[ωB97X-D3(BJ)] homogeneous gas reaction in which ZrHCl3 and AlH3 swap ligands to yield ZrH2Cl2 and AlH2Cl: Zr-H distance (new bond in the first product) = 1.83 Å, Zr-H Mayer bond order (new bond in the first product) = 0.97, Hirshfeld charge on the Zr in the first product = 0.67 e, Al-Cl distance (new bond in the second product) = 2.10 Å, Al-Cl Mayer bond order (new bond in the second product) = 1.18, Hirshfeld charge on the Al in the second product = 0.52 e